Computed values

At the HSE06-D3(BJ)//r²SCAN+rVV10 level, the reaction C2H5O* + H* → EtOH at a full inhibitor layer of ethanol (bound by EtOH + OH* → C2H5O* + H2O; 3.4 per nm²) on model native oxide of W: a-WO3, 4.1 OH nm⁻² (in-plane cell area 1.46 nm²) (remark: r2SCAN+rVV10 missed its lab check on layers' densities and losses; may be too low, as electrons probably enter the slab's coarsely sampled conduction band; one patch of a glass that a learned potential made) shows an activation barrier of 0.30 eV, a reaction energy (to the adsorbed products) of 0.23 eV, a reaction energy (to the separated products) of 2.03 eV and a desorption energy of the gaseous product of 1.80 eV.
At the r²SCAN on HSE06 geometries level, a vacancy–Ge defect pair (V_Ga–Ge_Ga) in beta-gallium(III) oxide (charge 0, spin 1, on the Ga site with 4 O at a mean 1.84 Å and the Ga site with 4 O at a mean 1.84 Å, about C2h symmetry) shows a net spin on all the Ga atoms of -0.04 electrons, a net spin on all the Ge atoms of 0.00 electrons and a net spin on all the O atoms of 2.04 electrons.
According to optB86b-vdW on r²SCAN geometries, a Zn substitutional on Al in tetragonal CuAl2 (copper dialuminide) (I4/mcm) (chemical-potential range limited by precipitation of the pure elements or by vacancies forming spontaneously, without other compounds as competing phases) (remark: not checked against measurements) has a solution energy (Cu-rich, Zn from bulk Zn) of 0.11 eV and a solution energy (Al-rich, Zn from bulk Zn) of 0.35 eV.
At the HSE06-D3(BJ)//r²SCAN+rVV10 with a CCSD(T) cluster correction level, the etch step (*Si)3Si(CH3) + H2O(g) + H2O(g) → (*Si)2Si(CH3)(OH) + *SiH + H2O(g) (H2O breaking the Si-Si back bond, with a second H2O as the proton's relay) on (111)-oriented Si with 100% of its top-layer atoms carrying one CH3 apiece (A_cell = 1.15 nm²) (remark: r2SCAN+rVV10 missed its lab check on barriers; a higher saddle may lie on the way; the saddle covers only a later part of the step; the saddle covers only part of the step) shows a reverse barrier (from the adsorbed products) of 2.83 eV.